{"formula": "Ca₄LaB₃O₁₀", "sg": "#8", "case": "at 7.5 GPa", "xc": "DFT (r2SCAN)", "longest center-to-vertex distance in the Ca coordination polyhedron [Å]": 2.709, "relative volume change [%]": -6.160}
{"formula": "calcium peroxide", "sg": "#63", "case": "-3% biaxial strain in the (001) plane", "xc": "hybrid DFT (HSE06)", "longest center-to-vertex distance in the Ca coordination polyhedron [Å]": 2.445, "strain along the (001) plane normal [%]": 1.453}